Simulation summary

hydroxylated monoclinic HfO2(001), with 7.6 bridging OH per nm², then modified (OH replaced by Cl: 0.9 per nm²), recoil ejection of HfCl from the surface, whole-group outward normal kick of HfCl (shared ligands counted), surface bonds 5 Hf-O + 1 Cl-Hf, Hf depth 1.80 Å below the highest atom, 1.06 nm² cell at 0 K by RPBE on r²SCAN geometries (remark: not checked against measurements) -> frozen-atom removal energy (to take neutral HfCl far away with every atom frozen) 17.50 eV
α-quartz SiO2 (P3221, No. 154), C on the O site neighboring an O-site vacancy, μ_tot(q = +1) = 1 μB, μ_tot(q = 0) = 2 μB by DFT (r2SCAN) (remark: the spin is unsure; a lower electronic state was found; the carrier changes its orbital on the way; other motions may carry the capture; one vibration describes it poorly; such barriers missed their lab check, and real ones can be far lower) -> Marcus capture barrier (electron capture at charge +1) 0.20 eV